Simulation summary

Crystal  Symmetry  Functional  n(Ho 5d) per atom summed over filled states  Centre of gravity of the occupied Ho 5d states with respect to the Fermi energy [eV]  n(Al 3p) per atom summed over filled states  Centre of gravity of the occupied Al 3p states with respect to the Fermi energy [eV]
HoAl₃  Pm3̄m  r2SCAN  2.8  -2.55  2.0  -3.30